Calculated properties

Ga3AlPSb3, (11-20) film, about 8 Å thick (on the ordered crystal's own axes), with As for the outermost Sb by PBEsol → E_vac − E_VBM 5.2 eV
Ge2Sb2SeTe4 (space group Cm), (010) surface, 8.9 Å film by r2SCAN+rVV10 → E_vac − E_VBM 4.9 eV